Bi4O5Se in P-1 by GGA-PBEsol => computed least direct gap 0.79 eV
KOsO2F2 in I4/mcm by r2SCAN+rVV10 => volume 14.5 Å³ per atom
MgCdTe₂ in #26 by r2SCAN+rVV10 => net magnetic moment 0.00 μB per atom
Y₄Se₃ in #221 by r²SCAN => net magnetic moment 0.00 μB per atom
GdThN₂ in #166 by r²SCAN => volume 16.4 Å³ per atom
perovskite potassium nickel trifluoride in #221 by PBE0 => formation energy -2.71 eV per atom
TiBr4 in P2/c, no spin by GGA-PBE => density 3.20 g/cm³, cohesive energy 3.35 eV/atom [experiment: TiBr4 (Pa-3): density 3.3 g/cm³, cohesive energy 3.13 eV per atom (heats of formation)]
RbV₂Se₄ in #58 by r2SCAN+rVV10 => formation energy -1.03 eV per atom
trifluorophosphine (PF₃) in #198 by r2SCAN+D4 => volume 18.0 Å³ per atom
NaBaTeF in #129 by r2SCAN+rVV10 => computed band gap 3.15 eV
HgCdSe2 in P-4m2 by r²SCAN => formation energy -0.51 eV per atom
Rb₂HfSe₃ in #63, spin-unpolarized by GGA-PBE => volume 35.6 Å³ per atom
Ta₂NbB₆ in #191 by r²SCAN => bulk modulus 310 GPa
lead(II) hydroxide (Pb(OH)₂) in #33 by HSE => computed band gap 4.74 eV
IrSBr in #147 by r2SCAN+rVV10 => volume 20.1 Å³ per atom
Tl₂MnFeS₄ in #5 by r²SCAN (remark: the magnetic order is undecided) => net magnetic moment 0.00 μB per atom
Hf2GeO6 in C2/c by HSE => net magnetic moment 0.00 μB per atom
ThNi₂Be₂ in #139 by r²SCAN => volume 14.1 Å³ per atom
BaPbCu₂F₈ in #97 by r²SCAN => computed least direct gap 2.41 eV
dysprosium sulfide fluoride (DySF) in #62 by GGA-PBE => density 6.96 g/cm³, energy above competing phases 7 meV/atom [experiment: DySF (tetragonal PbFCl type, P4/nmm): density 7.31 g/cm³ (X-ray density)]
K₂Ti₅O₈N₂ in #12 by r2SCAN+rVV10 => volume 12.2 Å³ per atom
Bi2C40(CO3)3 in P3 by r2SCAN+rVV10 => net magnetic moment 0.00 μB per atom
PbFCl-type strontium fluoroiodide by an optimally tuned hybrid with spin-orbit coupling => computed band gap 6.39 eV
Na₃Mn₂O₅ in #2 by r2SCAN+U => largest atomic moment 3.29 μB